Relaxed structures from a DFT study of these cases:
- a Se vacancy with added 2 F near the interface of amorphous Al2O3 on monolayer WSe2
- a Se vacancy near the interface of amorphous Al2O3 on monolayer WSe2

They can include metastable forms and reference structures, such as a clean host or a free molecule. Learned potentials proposed many of the starting structures, and made any amorphous part.

A periodic cell (Al64F2H8O100Se31W16, charge -4), relaxed in r2SCAN+rVV10:
221
Lattice="13.1978 0 0 0 11.4296 0 0 0 19.3007" pbc="T T T"
Se 10.563 0.883 1.277
Se 7.213 0.928 1.4
Se 5.539 3.795 1.442
Se 8.866 3.795 1.446
Se 7.235 6.636 1.441
Se 5.572 9.504 1.448
Se 12.207 9.488 1.432
Se 8.881 9.555 1.444
Se 0.712 0.877 1.454
Se 3.921 0.918 1.476
Se 2.256 3.79 1.468
Se 0.604 6.617 1.504
Se 3.912 6.626 1.47
Se 2.279 9.482 1.476
Se 12.101 3.77 1.567
Se 10.539 6.674 1.558
W 12.176 0.03 2.992
W 8.926 0.178 3.04
W 10.349 2.615 3.088
W 0.649 2.77 3.126
W 3.909 2.838 3.135
W 7.197 2.836 3.084
W 5.582 5.691 3.123
W 8.857 5.683 3.137
W 0.627 8.537 3.139
W 3.934 8.535 3.121
W 7.225 8.551 3.088
W 10.543 8.611 3.126
W 5.595 11.418 3.117
W 2.267 5.679 3.155
W 12.166 5.683 3.193
W 2.292 11.383 3.155
Se 12.07 3.629 4.742
Se 8.878 9.642 4.695
Se 0.544 0.895 4.786
Se 3.947 0.931 4.809
Se 7.298 0.971 4.786
Se 8.841 3.715 4.781
Se 2.25 3.762 4.814
Se 5.576 3.782 4.786
Se 0.617 6.638 4.84
Se 3.938 6.631 4.796
Se 7.233 6.664 4.793
Se 10.498 6.685 4.811
Se 2.29 9.469 4.803
Se 5.592 9.504 4.763
Se 12.155 9.624 4.75
F 10.428 0.292 5.881
F 10.332 2.765 6.945
H 1.375 7.626 7.021
H 1.648 11.389 7.187
Al 10.575 1.144 7.296
H 9.493 6.304 7.534
H 7.394 8.714 7.508
O 6.779 9.419 7.767
O 9.349 9.822 7.76
O 1.439 10.708 7.842
O 12.243 0.804 7.876
O 1.438 2.183 8.019
O 9.446 5.478 8.023
O 1.321 7.698 7.991
O 4.196 7.444 8.124
O 6.827 5.984 8.18
O 12.146 9.098 8.158
O 7.079 3.295 8.324
O 11.916 6.256 8.28
O 9.226 0.905 8.394
Al 8.082 10.815 8.422
O 6.733 0.536 8.454
O 4.318 1.876 8.46
Al 5.262 8.882 8.509
Al 13.025 2.257 8.62
O 4.355 4.663 8.576
O 4.227 10.301 8.644
Al 12.915 10.677 8.604
Al 5.393 3.253 8.744
Al 12.83 7.57 8.696
O 12.042 3.594 8.761
Al 7.957 4.845 8.816
Al 10.981 4.911 8.862
Al 5.342 6.248 8.918
Al 10.553 9.512 8.903
Al 5.131 0.378 9.033
Al 2.698 7.335 9.032
Al 2.662 1.973 9.149
Al 8.245 2.165 9.081
Al 2.42 10.307 9.355
O 9.305 3.608 9.512
O 5.889 7.952 9.843
O 11.47 10.809 9.804
O 2.249 5.868 9.866
O 10.003 8.312 10.032
O 0.737 10.039 9.989
O 2.721 0.457 10.112
Al 3.538 4.628 10.204
O 2.889 8.658 10.213
O 8.309 10.441 10.212
O 13.153 1.707 10.382
O 2.473 3.188 10.461
O 13.196 7.458 10.492
O 5.359 3.294 10.566
O 7.791 1.726 10.727
O 7.626 4.968 10.69
O 10.649 5.501 10.701
O 4.895 5.836 10.679
O 5.149 0.558 10.782
Al 11.906 0.565 11.045
Al 0.947 6.027 11.138
Al 9.262 4.335 11.183
Al 8.615 8.942 11.159
Al 10.801 7.303 11.343
O 0.069 4.485 11.363
Al 13.171 9.332 11.432
Al 8.576 0.257 11.49
Al 0.885 2.823 11.541
Al 5.772 7.618 11.528
Al 6.178 1.779 11.593
Al 6.049 4.679 11.599
Al 3.58 0.535 11.725
O 10.293 0.881 11.744
O 9.137 7.434 12.016
Al 3.003 8.623 12.001
O 11.554 8.88 12.032
O 6.933 8.855 12.057
O 10.46 3.423 12.174
Al 11.696 4.723 12.217
O 12.793 10.979 12.23
O 3.686 10.274 12.435
O 2.023 6.21 12.477
O 7.091 0.38 12.631
O 4.385 7.729 12.644
O 1.332 8.874 12.561
O 9.066 10.045 12.586
O 2.008 0.883 12.675
O 6.647 3.262 12.701
O 6.452 6.302 12.655
O 11.688 6.465 12.711
O 4.394 1.833 12.842
O 12.791 2.045 12.922
O 1.877 3.394 13.04
O 4.525 4.716 13.052
O 8.781 5.087 13.194
Al 8.123 6.707 13.164
Al 10.595 1.905 13.268
Al 10.74 9.907 13.276
Al 0.43 0.504 13.516
Al 7.384 9.613 13.632
Al 2.594 5.053 13.691
O 8.758 2.166 13.799
Al 4.984 6.399 13.808
Al 5.249 3.174 13.946
O 12.169 4.338 13.893
Al 2.812 1.913 13.956
Al 8.01 3.756 13.982
O 10.849 0.029 14.134
Al 7.565 0.953 14.214
Al 0.401 3.371 14.228
Al 3.982 10.317 14.169
Al 1.19 8.947 14.303
Al 11.787 7.037 14.355
O 7.903 7.976 14.389
O 10.894 8.618 14.552
O 5.609 9.895 14.664
O 0.52 10.523 14.748
O 3.526 6.131 14.835
O 3.43 0.399 14.935
O 6.554 4.267 14.906
O 2.894 9.056 14.877
O 7.958 10.8 14.852
O 1.1 1.838 14.954
O 6.192 1.759 14.988
O 10.983 2.297 15.01
O 3.734 3.143 14.988
O 1.355 4.772 14.957
O 0.203 7.637 14.964
Al 11.219 4.04 15.381
O 5.806 6.92 15.448
O 11.066 5.932 15.55
Al 10.702 0.645 15.809
O 9.345 4.138 15.868
Al 7.538 7.599 16.116
O 12.76 3.567 16.278
Al 4.366 6.381 16.341
Al 10.565 8.895 16.295
O 8.943 1.169 16.383
Al 5.789 10.102 16.443
O 12.328 0.541 16.576
Al 6.592 4.649 16.608
Al 0.874 4.735 16.63
Al 0.249 10.576 16.587
Al 8.263 10.873 16.603
Al 3.266 0.46 16.701
Al 0.44 1.898 16.736
Al 3.617 3.406 16.731
Al 9.597 5.893 16.681
O 9.378 7.673 16.66
Al 3.049 8.92 16.699
O 9.964 10.466 16.655
Al 6.107 1.717 16.755
Al 0.229 7.772 16.802
O 7.718 5.946 16.874
O 7.187 9.167 16.869
Al 8.963 2.789 17.007
O 4.809 4.75 17.015
O 12.184 9.023 16.973
O 1.37 9.147 17.027
O 4.105 10.324 17.02
O 6.617 0.103 17.129
O 1.575 0.437 17.142
O 4.362 1.827 17.212
O 7.16 3.071 17.301
O 1.961 3.439 17.25
O 0.582 6.23 17.402
O 3.762 7.557 17.377
O 10.325 2.763 18.078
O 10.346 5.297 18.124
H 11.857 2.291 18.308
H 10.481 3.711 18.336
O 12.858 2.166 18.419
H 10.555 5.895 18.852
H 13.14 2.888 19.006

A periodic cell (Al64F2H8O100Se31W16, charge -4), relaxed in r2SCAN+rVV10:
221
Lattice="13.1978 0 0 0 11.4296 0 0 0 19.3007" pbc="T T T"
Se 12.725 9.644 1.191
Se 7.688 1.066 1.3
Se 9.366 9.532 1.302
Se 4.384 1.079 1.375
Se 11.047 1.053 1.448
Se 2.774 3.94 1.427
Se 6.084 3.903 1.444
Se 4.428 6.745 1.415
Se 7.727 6.705 1.402
Se 2.737 9.635 1.433
Se 6.049 9.61 1.351
Se 1.074 1.075 1.52
Se 9.425 3.89 1.489
Se 12.683 4.018 1.492
Se 1.133 6.827 1.516
Se 11.029 6.82 1.529
W 9.323 0.017 2.884
W 6.052 0.113 2.999
W 7.691 8.625 3.017
W 2.806 0.121 3.08
W 7.755 2.906 3.077
W 4.41 2.955 3.09
W 11.128 3.002 3.14
W 1.136 3.078 3.14
W 2.832 5.81 3.127
W 6.078 5.818 3.099
W 9.331 5.778 3.126
W 4.435 8.649 3.058
W 0.972 8.814 3.117
W 11.166 8.847 3.054
W 12.588 11.293 3.063
W 12.685 5.857 3.169
F 11.622 1.381 4.329
Se 7.785 0.963 4.648
Se 9.382 9.669 4.648
Se 1.076 1.034 4.687
Se 4.458 1.046 4.744
Se 6.1 3.879 4.74
Se 10.986 6.873 4.74
Se 2.775 9.641 4.732
Se 6.078 9.646 4.676
Se 9.397 3.844 4.786
Se 2.811 3.918 4.818
Se 4.459 6.786 4.774
Se 7.718 6.79 4.762
Se 1.157 6.857 4.762
Se 12.695 3.982 4.852
Se 12.617 9.68 4.985
F 10.093 1.327 6.143
H 1.278 7.448 7.005
H 1.571 10.916 7.017
H 9.402 6.131 7.338
Al 10.378 0.508 7.535
H 7.354 8.598 7.536
O 12.143 0.537 7.818
O 6.855 9.377 7.828
O 9.585 10.27 7.764
O 1.358 10.516 7.871
O 1.236 2.204 7.989
O 9.335 5.408 7.968
O 1.213 7.552 7.983
O 4.116 7.455 8.132
O 6.738 6.052 8.161
O 12.028 8.952 8.323
O 6.539 0.478 8.406
O 4.159 1.884 8.448
O 6.952 3.331 8.382
O 11.559 3.254 8.433
O 11.912 6 8.401
Al 12.796 2.11 8.497
Al 5.232 8.881 8.498
Al 7.958 10.893 8.453
O 9.059 1.021 8.55
O 4.266 4.679 8.567
O 4.143 10.257 8.648
Al 5.254 3.242 8.732
Al 12.747 7.397 8.721
Al 12.865 10.539 8.67
Al 7.827 4.906 8.831
Al 10.802 4.739 8.856
Al 5.242 6.249 8.909
Al 4.958 0.377 9.027
Al 2.609 7.277 9.03
Al 2.472 1.957 9.099
Al 10.491 9.506 9.055
Al 8.134 2.281 9.198
Al 2.35 10.234 9.369
O 9.171 3.685 9.584
O 5.825 7.961 9.845
O 2.187 5.806 9.887
O 11.403 10.8 9.889
O 9.73 8.251 9.952
O 2.601 0.429 10.053
O 0.674 10.019 10.073
Al 3.477 4.559 10.223
O 2.792 8.604 10.22
O 8.197 10.427 10.184
O 13.02 1.681 10.293
O 2.345 3.136 10.462
O 13.162 7.396 10.498
O 5.146 3.334 10.57
O 7.46 4.994 10.7
O 10.509 5.474 10.698
O 4.794 5.869 10.681
O 4.992 0.565 10.78
O 7.601 1.724 10.761
Al 0.863 5.945 11.122
Al 8.42 8.913 11.149
Al 11.824 0.607 11.162
Al 9.089 4.399 11.28
O 13.122 4.418 11.285
Al 10.596 7.232 11.318
Al 13.043 9.207 11.42
Al 8.432 0.242 11.491
Al 0.756 2.757 11.507
Al 5.615 7.59 11.515
Al 6.004 1.758 11.635
Al 5.903 4.683 11.624
Al 3.402 0.538 11.692
O 10.121 0.858 11.718
O 11.373 8.776 11.896
O 8.951 7.394 11.986
Al 2.857 8.613 12.007
O 6.771 8.85 12.057
O 10.306 3.425 12.189
Al 11.584 4.678 12.192
O 12.554 10.797 12.32
O 3.496 10.286 12.432
O 1.869 6.149 12.502
O 8.945 10.017 12.548
O 6.941 0.339 12.641
O 1.779 0.916 12.602
O 1.19 8.809 12.586
O 12.446 1.808 12.724
O 6.475 3.248 12.706
O 6.298 6.297 12.68
O 11.526 6.41 12.707
O 4.241 7.732 12.651
O 4.211 1.822 12.831
O 1.669 3.389 13.069
O 4.366 4.715 13.057
Al 10.475 1.869 13.242
O 8.61 5.069 13.159
Al 7.961 6.703 13.173
Al 10.69 9.93 13.163
Al 0.217 0.453 13.525
Al 7.247 9.624 13.615
Al 2.494 5.046 13.718
O 8.609 2.152 13.783
O 12.09 4.239 13.846
Al 4.85 6.419 13.825
Al 2.633 1.898 13.922
Al 5.101 3.171 13.958
O 10.677 0.013 14.117
Al 7.911 3.751 14.055
Al 7.427 0.943 14.22
Al 3.824 10.311 14.166
Al 11.654 7.029 14.33
Al 1.051 8.915 14.327
Al 0.345 3.47 14.371
O 7.758 7.979 14.377
O 10.804 8.631 14.475
O 5.454 9.9 14.657
O 3.408 6.149 14.845
O 0.383 10.495 14.761
O 7.813 10.787 14.849
O 3.237 0.398 14.903
O 0.865 1.812 14.89
O 6.407 4.268 14.909
O 2.755 9.044 14.887
O 6.039 1.754 14.98
O 10.839 2.277 14.998
O 3.555 3.139 14.973
O 1.288 4.823 15.044
O 0.064 7.597 14.981
Al 11.084 4.006 15.335
O 10.917 5.876 15.48
O 5.677 6.929 15.467
Al 10.539 0.623 15.788
O 9.158 4.111 15.792
Al 7.405 7.598 16.105
O 12.656 3.564 16.236
Al 10.429 8.909 16.217
O 8.781 1.157 16.359
Al 4.236 6.385 16.358
Al 5.644 10.091 16.438
O 12.164 0.512 16.554
Al 6.454 4.648 16.615
Al 9.467 5.893 16.647
O 9.26 7.666 16.579
Al 0.087 10.543 16.598
O 9.816 10.458 16.631
Al 8.113 10.854 16.604
Al 3.113 0.456 16.68
Al 0.262 1.845 16.715
Al 3.473 3.401 16.731
Al 0.746 4.736 16.715
Al 2.902 8.915 16.715
Al 5.963 1.707 16.754
Al 0.071 7.759 16.826
O 7.596 5.94 16.86
O 12.031 9.018 16.936
O 7.052 9.162 16.86
Al 8.813 2.773 16.981
O 4.67 4.742 17.009
O 1.22 9.125 17.031
O 3.956 10.327 16.999
O 6.468 0.092 17.121
O 1.42 0.427 17.099
O 4.214 1.818 17.181
O 7.019 3.064 17.287
O 1.827 3.425 17.273
O 3.611 7.55 17.39
O 0.377 6.22 17.457
O 10.207 2.766 18.002
O 10.235 5.316 18.082
H 11.749 2.243 18.345
H 10.363 3.704 18.285
O 12.745 2.114 18.396
H 10.505 5.902 18.803
H 13.091 2.766 19.032

A periodic cell (Al64F2H8O100Se31W16, charge -3, net moment 1 μB), relaxed in r2SCAN+rVV10:
221
Lattice="13.1978 0 0 0 11.4296 0 0 0 19.3007" pbc="T T T"
Se 7.621 1.029 1.294
Se 9.357 9.534 1.347
Se 11.039 0.938 1.42
Se 1.167 0.968 1.443
Se 4.376 1.001 1.398
Se 2.713 3.857 1.445
Se 6.009 3.866 1.429
Se 9.313 3.884 1.447
Se 4.382 6.674 1.438
Se 7.708 6.673 1.425
Se 2.738 9.533 1.435
Se 6.04 9.537 1.38
Se 12.684 9.557 1.429
Se 1.084 6.684 1.492
Se 11.016 6.706 1.54
Se 12.56 3.804 1.615
W 9.251 0.097 2.905
W 6.042 0.048 3.02
W 7.705 8.601 3.039
W 2.79 0.019 3.101
W 12.778 0.013 3.103
W 10.751 2.765 3.124
W 4.368 2.902 3.097
W 7.673 2.895 3.066
W 2.748 5.738 3.14
W 9.316 5.733 3.146
W 6.046 5.758 3.105
W 1.09 8.604 3.137
W 4.403 8.589 3.074
W 11.008 8.667 3.106
W 1.157 2.837 3.151
W 12.658 5.761 3.188
F 11.617 1.075 4.385
Se 4.452 0.979 4.745
Se 7.71 0.979 4.69
Se 12.542 3.73 4.749
Se 6.063 9.577 4.689
Se 9.341 9.711 4.66
Se 1.19 0.947 4.801
Se 2.758 3.834 4.819
Se 6.037 3.836 4.752
Se 9.265 3.804 4.842
Se 1.115 6.703 4.825
Se 4.416 6.707 4.774
Se 7.69 6.745 4.776
Se 10.971 6.742 4.797
Se 2.788 9.54 4.769
Se 12.633 9.594 4.806
F 10.06 1.353 6.148
H 1.297 7.463 7.027
H 1.567 11.095 7.081
H 9.414 6.19 7.369
Al 10.377 0.542 7.543
H 7.362 8.567 7.639
O 12.146 0.564 7.792
O 6.863 9.377 7.829
O 9.588 10.298 7.751
O 1.354 10.554 7.853
O 1.248 2.196 7.965
O 9.346 5.441 7.966
O 1.224 7.601 7.994
O 6.749 6.083 8.15
O 4.122 7.476 8.122
O 12.032 8.987 8.293
O 6.532 0.478 8.374
O 4.164 1.907 8.437
O 11.573 3.287 8.417
O 6.962 3.354 8.378
O 11.923 6.038 8.371
Al 12.804 2.137 8.485
Al 5.231 8.906 8.5
Al 7.958 10.912 8.453
O 9.057 1.043 8.558
O 4.277 4.7 8.557
O 4.137 10.279 8.63
Al 5.263 3.262 8.731
Al 12.75 7.433 8.721
Al 12.865 10.572 8.668
Al 10.82 4.773 8.85
Al 7.835 4.934 8.825
Al 5.251 6.272 8.903
Al 4.958 0.395 9.015
Al 2.623 7.302 9.035
Al 10.497 9.535 9.043
Al 2.478 1.978 9.094
Al 8.149 2.316 9.203
Al 2.349 10.255 9.36
O 9.186 3.716 9.576
O 5.828 7.981 9.842
O 2.19 5.829 9.879
O 9.747 8.276 9.945
O 11.407 10.834 9.872
O 2.603 0.449 10.045
O 0.675 10.026 10.056
Al 3.481 4.582 10.213
O 2.803 8.63 10.217
O 8.207 10.446 10.179
O 13.027 1.705 10.276
O 2.345 3.161 10.447
O 13.154 7.418 10.496
O 5.15 3.355 10.565
O 7.468 5.018 10.691
O 10.528 5.504 10.687
O 4.797 5.89 10.673
O 4.997 0.582 10.767
O 7.601 1.744 10.752
Al 0.868 5.971 11.119
Al 8.434 8.934 11.147
Al 11.832 0.635 11.156
Al 9.105 4.434 11.27
O 13.13 4.442 11.279
Al 10.615 7.259 11.315
Al 13.052 9.234 11.42
Al 8.439 0.265 11.486
Al 0.76 2.781 11.501
Al 5.626 7.613 11.513
Al 6.006 1.772 11.629
Al 5.906 4.708 11.612
Al 3.409 0.556 11.684
O 10.129 0.883 11.714
O 11.381 8.808 11.898
O 8.967 7.413 11.979
Al 2.869 8.633 12.003
O 6.784 8.867 12.053
O 10.317 3.452 12.179
Al 11.597 4.702 12.19
O 12.576 10.829 12.301
O 3.506 10.307 12.426
O 1.879 6.178 12.495
O 8.952 10.04 12.546
O 6.949 0.364 12.635
O 1.792 0.94 12.595
O 4.253 7.753 12.65
O 1.201 8.833 12.576
O 12.46 1.838 12.71
O 6.484 3.272 12.695
O 6.309 6.316 12.673
O 11.539 6.435 12.704
O 4.225 1.843 12.821
O 1.68 3.413 13.062
O 4.376 4.736 13.051
O 8.619 5.088 13.149
Al 10.485 1.899 13.235
Al 7.974 6.724 13.167
Al 10.69 9.949 13.166
Al 0.228 0.479 13.512
Al 7.257 9.637 13.613
Al 2.502 5.074 13.71
O 8.619 2.175 13.775
O 12.099 4.262 13.844
Al 4.863 6.439 13.823
Al 2.642 1.92 13.914
Al 5.103 3.19 13.949
Al 7.881 3.759 13.992
O 10.696 0.035 14.112
Al 7.441 0.96 14.216
Al 3.838 10.332 14.158
Al 11.668 7.055 14.326
Al 1.064 8.94 14.315
Al 0.356 3.494 14.363
O 7.775 7.995 14.376
O 10.814 8.655 14.479
O 5.466 9.917 14.652
O 3.421 6.169 14.843
O 0.395 10.519 14.751
O 7.824 10.803 14.841
O 3.249 0.419 14.895
O 0.874 1.836 14.886
O 6.418 4.287 14.898
O 2.765 9.067 14.881
O 6.049 1.774 14.969
O 10.855 2.299 14.994
O 3.564 3.157 14.967
O 1.295 4.848 15.038
O 0.079 7.627 14.976
Al 11.095 4.033 15.334
O 10.943 5.908 15.483
O 5.692 6.947 15.466
Al 10.553 0.645 15.781
O 9.206 4.14 15.826
Al 7.423 7.615 16.106
O 12.667 3.588 16.243
Al 10.443 8.927 16.222
O 8.79 1.177 16.341
Al 4.251 6.405 16.355
Al 5.657 10.111 16.43
O 12.177 0.535 16.559
Al 6.471 4.667 16.602
Al 9.488 5.902 16.648
O 9.278 7.681 16.593
O 9.828 10.479 16.635
Al 0.103 10.57 16.579
Al 8.126 10.875 16.591
Al 3.127 0.478 16.668
Al 5.976 1.728 16.741
Al 0.271 1.874 16.711
Al 3.486 3.424 16.723
Al 0.757 4.765 16.708
Al 2.915 8.936 16.704
Al 0.087 7.785 16.813
O 7.612 5.957 16.862
O 12.046 9.044 16.944
O 7.065 9.181 16.86
Al 8.831 2.79 16.974
O 4.687 4.762 17.006
O 1.234 9.153 17.038
O 3.969 10.348 16.996
O 6.481 0.113 17.117
O 1.434 0.454 17.098
O 4.227 1.84 17.179
O 7.034 3.082 17.28
O 1.843 3.46 17.277
O 3.623 7.572 17.389
O 0.388 6.249 17.459
O 10.19 2.738 18.048
O 10.256 5.308 18.083
H 11.757 2.222 18.338
H 10.372 3.679 18.302
O 12.757 2.137 18.409
H 10.604 5.903 18.757
H 13.037 2.855 19.013

A periodic cell (Al64F2H8O100Se31W16, charge -2), relaxed in r2SCAN+rVV10:
221
Lattice="13.1978 0 0 0 11.4296 0 0 0 19.3007" pbc="T T T"
Se 7.698 1.13 1.272
Se 9.432 9.624 1.324
Se 1.213 1.097 1.435
Se 4.447 1.12 1.379
Se 11.076 1.056 1.403
Se 2.811 3.976 1.437
Se 6.121 3.975 1.413
Se 4.482 6.791 1.422
Se 7.815 6.762 1.415
Se 6.122 9.639 1.361
Se 2.818 9.666 1.416
Se 12.753 9.711 1.439
Se 9.464 3.951 1.496
Se 12.682 3.982 1.539
Se 1.179 6.83 1.474
Se 11.1 6.822 1.49
W 9.321 0.174 2.874
W 6.113 0.155 2.997
W 7.793 8.701 3.024
W 2.86 0.147 3.085
W 12.772 0.205 3.095
W 11.06 2.868 3.129
W 1.198 2.997 3.124
W 4.474 3.01 3.079
W 7.76 2.962 3.053
W 9.444 5.848 3.137
W 2.845 5.866 3.118
W 6.146 5.865 3.093
W 4.482 8.709 3.058
W 1.185 8.751 3.12
W 11.079 8.762 3.084
W 12.742 5.896 3.164
F 11.648 1.248 4.464
Se 9.422 9.804 4.647
Se 4.528 1.094 4.73
Se 7.792 1.059 4.667
Se 6.145 3.941 4.741
Se 6.147 9.687 4.671
Se 1.239 1.093 4.772
Se 9.421 3.865 4.776
Se 12.697 3.918 4.784
Se 2.847 3.951 4.783
Se 1.21 6.845 4.793
Se 4.51 6.824 4.758
Se 7.792 6.842 4.763
Se 11.069 6.864 4.796
Se 2.869 9.676 4.758
Se 12.7 9.741 4.767
F 10.042 1.354 6.178
H 1.283 7.503 7.042
H 1.528 11.152 7.147
H 9.381 6.188 7.409
Al 10.344 0.513 7.565
H 7.321 8.491 7.703
O 9.552 10.265 7.749
O 12.117 0.531 7.791
O 6.825 9.317 7.834
O 1.32 10.526 7.852
O 1.221 2.143 7.962
O 9.313 5.404 7.96
O 1.195 7.582 8.012
O 6.717 6.051 8.148
O 4.088 7.435 8.13
O 11.998 8.954 8.287
O 6.487 0.418 8.355
O 4.131 1.867 8.439
O 6.932 3.317 8.378
O 11.554 3.26 8.4
O 11.884 6.012 8.352
Al 12.776 2.101 8.492
Al 5.193 8.866 8.517
Al 7.92 10.867 8.458
O 9.012 1.004 8.564
O 4.249 4.658 8.562
O 4.095 10.236 8.632
Al 5.234 3.219 8.743
Al 12.715 7.401 8.726
Al 12.829 10.538 8.673
Al 10.792 4.741 8.848
Al 7.803 4.901 8.828
Al 5.221 6.233 8.913
Al 4.921 0.351 9.016
Al 10.461 9.499 9.044
Al 2.447 1.938 9.103
Al 2.593 7.265 9.052
Al 8.124 2.288 9.211
Al 2.311 10.215 9.369
O 9.163 3.684 9.574
O 2.153 5.789 9.882
O 5.793 7.937 9.854
O 9.714 8.237 9.943
O 11.367 10.805 9.867
O 2.565 0.408 10.052
O 0.636 9.98 10.056
Al 3.445 4.544 10.216
O 2.773 8.592 10.231
O 8.174 10.406 10.182
O 12.994 1.669 10.278
O 2.313 3.122 10.452
O 13.118 7.375 10.499
O 5.123 3.311 10.572
O 7.564 1.708 10.749
O 7.437 4.978 10.691
O 10.504 5.467 10.685
O 4.761 5.846 10.679
O 4.96 0.543 10.766
Al 0.837 5.932 11.129
Al 11.796 0.601 11.159
Al 8.406 8.896 11.154
Al 9.08 4.403 11.27
O 13.103 4.402 11.289
Al 10.588 7.22 11.316
Al 13.021 9.192 11.424
Al 8.405 0.229 11.486
Al 0.73 2.738 11.512
Al 5.599 7.581 11.528
Al 5.967 1.737 11.623
Al 5.873 4.673 11.615
Al 3.374 0.516 11.689
O 10.092 0.849 11.719
O 11.348 8.771 11.892
O 8.941 7.374 11.983
Al 2.84 8.588 12.017
O 6.759 8.831 12.063
O 10.284 3.415 12.183
Al 11.568 4.662 12.196
O 12.539 10.789 12.304
O 3.471 10.27 12.434
O 1.856 6.149 12.5
O 6.912 0.331 12.628
O 1.754 0.913 12.597
O 1.168 8.796 12.582
O 8.922 10.004 12.553
O 12.424 1.798 12.71
O 6.451 3.234 12.697
O 6.284 6.279 12.68
O 11.515 6.396 12.707
O 4.229 7.717 12.667
O 4.191 1.808 12.825
O 1.652 3.384 13.075
O 4.35 4.7 13.061
Al 10.456 1.861 13.244
O 8.593 5.048 13.152
Al 7.95 6.687 13.175
Al 10.666 9.915 13.163
Al 0.192 0.441 13.512
Al 7.239 9.596 13.624
Al 2.479 5.047 13.719
O 8.586 2.137 13.799
Al 4.846 6.399 13.837
Al 2.611 1.888 13.918
O 12.067 4.22 13.851
Al 5.066 3.155 13.956
Al 7.828 3.715 13.96
O 10.669 0 14.114
Al 7.391 0.925 14.205
Al 3.81 10.298 14.164
Al 11.651 7.018 14.328
Al 1.036 8.909 14.318
Al 0.333 3.472 14.373
O 7.751 7.957 14.387
O 10.801 8.62 14.475
O 5.437 9.882 14.662
O 0.363 10.486 14.759
O 7.792 10.781 14.847
O 3.214 0.386 14.898
O 0.834 1.805 14.892
O 6.398 4.255 14.902
O 3.406 6.131 14.859
O 2.735 9.034 14.889
O 6.012 1.742 14.973
O 10.829 2.26 15.01
O 3.529 3.126 14.98
O 1.261 4.835 15.045
O 0.062 7.591 14.986
Al 11.066 3.999 15.341
O 10.942 5.88 15.501
O 5.685 6.897 15.492
Al 10.514 0.599 15.783
O 9.211 4.12 15.87
Al 7.412 7.575 16.124
Al 10.419 8.89 16.213
O 12.649 3.552 16.253
O 8.787 1.138 16.389
Al 4.236 6.367 16.373
Al 5.631 10.079 16.436
O 12.131 0.484 16.575
Al 6.465 4.639 16.605
O 9.258 7.646 16.59
O 9.796 10.433 16.63
Al 0.069 10.524 16.585
Al 8.098 10.842 16.597
Al 3.093 0.449 16.669
Al 5.947 1.698 16.745
Al 0.201 1.814 16.687
Al 3.471 3.406 16.736
Al 0.733 4.746 16.716
Al 9.494 5.872 16.678
Al 2.887 8.9 16.707
Al 0.051 7.751 16.815
O 7.614 5.916 16.909
O 7.04 9.148 16.869
Al 8.815 2.759 16.986
O 4.684 4.729 17.023
O 12.017 9.013 16.951
O 3.938 10.316 17.005
O 6.453 0.083 17.126
O 1.395 0.428 17.103
O 1.206 9.112 17.056
O 4.195 1.809 17.187
O 7.014 3.046 17.284
O 1.853 3.512 17.33
O 3.578 7.527 17.399
O 0.246 6.2 17.485
O 10.153 2.767 18.099
O 10.338 5.37 18.13
H 11.221 5.74 18.246
H 11.728 2.264 18.339
H 10.341 3.719 18.308
O 12.727 2.126 18.402
H 13.07 2.864 18.939
